We ran PBE+U on lithium gadolinium ruthenium oxide (LiGd2RuO6) (space group P21/c) and found that its magnetic moment is 0.00 μB/atom.